PdNi5 (P-3m1) was studied in DFT-r2SCAN, where its N(E) within ~0.4 eV of EF equals 1.189 states/eV per atom, its spin polarization near EF equals -73.97 % and its max. atomic spin moment ms equals 0.795 Bohr magnetons.